Computed values

* gas-phase dissociative electron attachment e⁻ + RuMe2 → RuMe + CH3⁻: B2GP-PLYP-D3(BJ)//ωB97X-D3(BJ) (remark: not checked against measurements) thermodynamic threshold (T = 0 K) 2.34 eV
* the gas-phase dissociative electron attachment e⁻ + SiClI3 → SiI3 + Cl⁻: r2SCAN-D4//ωB97X-D3(BJ) (remark: not checked against measurements) thermodynamic threshold (T = 0 K) 0.57 eV
* gas-phase dissociative ionization e⁻ + SiCpMe3 → SiMe3⁺ + Cp + 2 e⁻: ωB97M-V//ωB97X-D3(BJ) (remark: not checked against measurements) thermodynamic threshold (T = 0 K) 9.35 eV
* the gas-phase dissociative ionization e⁻ + ZrCp(NH2) → Zr(NH2) + Cp⁺ + 2 e⁻: ωB97M-V//ωB97X-D3(BJ) (remark: not checked against measurements; a ground state's spin is unsure) thermodynamic threshold (T = 0 K) 12.76 eV